Task: estimate the r²SCAN result for SnRh2Sc3 (space group P4/mmm).
Answer: lattice constant a 3.169 Å, c-axis length 11.21 Å, crystallographic density Dx 6.777 g/cm3, mean NN distance 2.842 Å and average distance from Rh to its 13 nearest neighbors 2.949 Å

Q: What does GGA-PBEsol give for a (10-11)-oriented surface of Zn6Mg6Ca (space group P6/mmm) (12.6 Å thick layer)?
A: The surface energy per unit area is 0.93 J m⁻².

Q: What does r²SCAN give for MnCuCs2I3Cl3 (space group Fmm2)?
A: The largest on-site spin moment is 4.273 μB.

Task: estimate the r²SCAN result for a neutral Pt-on-Ca antisite in CaPt3P (space group Pm) (30-atom cell, from the pure elements).
Answer: formation energy 3.57 eV